{"compound": "trigonal ordered In0.5Ga0.5N", "space_group": "P3m1, trigonal", "system": "P3m1 configuration, 38% heteroatomic pairs", "method": "GFN1-xTB (tight binding)", "mean atomic volume [Å^3/atom]": 15}